Calculated properties

- orthorhombic PtPdSi₂ [Pmn2₁], uniaxial strain ε = +1% along [100]: MACE-MPA-0 (machine-learned potential) E(ε) − E(0) 0.438 meV/atom, uniaxial normal stress (compression negative) 0.948 GPa
- rhombohedral Ge₉Si [R3m], +1.5% isotropic strain within the (101̄0) plane: PET-MAD-S 1.6 (machine-learned potential) E(ε) − E(0) 4.215 meV/atom, mean biaxial stress (tension positive) 1.913 GPa